orthorhombic Co2Ni5Pd (Pbam, #55) / r²SCAN / D(E_F): 1.27 per eV per atom
rhombohedral Hf3Al4C6 (R-3m, #166) / r²SCAN / D(E_F): 0.14 per eV per atom
hexagonal Ti3Ni3Pd (P63/m, #176) / r²SCAN / D(E_F): 0.94 per eV per atom
monoclinic V3Al7 (C2/m, #12) / r²SCAN / D(E_F): 0.45 per eV per atom
orthorhombic Y2NiAg3 (Pmm2, #25) / r²SCAN / D(E_F): 0.71 per eV per atom
orthorhombic La5PtIn2 (Pbam, #55) / r²SCAN / D(E_F): 1.03 per eV per atom
tetragonal Y2ScMgN (P4/mmm, #123) / r²SCAN / D(E_F): 0.58 per eV per atom
tetragonal TaNi2B2 (I4/mmm, #139) / r²SCAN / D(E_F): 0.41 per eV per atom
rhombohedral Pu2RhCu3 (R-3m, #166) / r²SCAN / D(E_F): 0.81 per eV per atom
tetragonal Ti2FeIr2CuAl2 (P-4m2, #115) / r²SCAN / D(E_F): 0.47 per eV per atom
orthorhombic BaAg4Si2 (Cmmm, #65) / r²SCAN / D(E_F): 0.40 per eV per atom
orthorhombic YB (Pnma, #62) / r²SCAN / D(E_F): 0.24 per eV per atom
Hf5Co4Zn (P4/mmm) / r²SCAN / D(E_F): 0.40 per eV per atom
rhombohedral Y4Ir2Ga (R-3m, #166) / r²SCAN / D(E_F): 0.52 per eV per atom
orthorhombic ScMn6In6 (Immm, #71) / r²SCAN / D(E_F): 0.52 per eV per atom
orthorhombic Sc4GeSiC (Cmcm, #63) / r²SCAN / D(E_F): 0.080 per eV per atom
monoclinic Ba3Pt2Ag4 (C2/m, #12) / r²SCAN / D(E_F): 0.32 per eV per atom
hexagonal Sc3Ru2RhAl3 (P-62m, #189) / r²SCAN / D(E_F): 0.72 per eV per atom
tetragonal Zr2Pd2In (P42/mnm, #136) / r²SCAN / D(E_F): 0.58 per eV per atom
tetragonal Y2ScAuN (P4/mmm, #123) / r²SCAN / D(E_F): 0.44 per eV per atom
tetragonal ordered Ti2Ga0.5Al2.5 (P4/m, #83) / r²SCAN / D(E_F): 0.57 per eV per atom
orthorhombic Sr7Al4Si9 (Fmm2, #42) / r²SCAN / D(E_F): 0.32 per eV per atom
cubic HfNiRuGa (F-43m, #216) / r²SCAN / D(E_F): 0.58 per eV per atom
orthorhombic CsRhUSe3 (Cmcm, #63) / r2SCAN+rVV10 / D(E_F): 0.33 per eV per atom
tetragonal TiMoGa (I4/mmm, #139) / r²SCAN / D(E_F): 0.52 per eV per atom
Mg4Pd5Sn6 (R3m) / r²SCAN / D(E_F): 0.39 per eV per atom
DyIr2Si2 (I4/mmm) / r²SCAN / D(E_F): 0.36 per eV per atom
Bi-IV (Cmce) / r2SCAN+rVV10 / D(E_F): 0.45 per eV per atom
hexagonal Co2TiGe (P63/mmc, #194) / r²SCAN / D(E_F): 0.37 per eV per atom
tetragonal PrMnSi (P4/nmm, #129) / r²SCAN / D(E_F): 0.54 per eV per atom
orthorhombic Ag3ZnGa2 (Pmmn, #59) / r²SCAN / D(E_F): 0.27 per eV per atom
cubic CaLa3Ru (Pm-3m, #221) / r²SCAN / D(E_F): 0.80 per eV per atom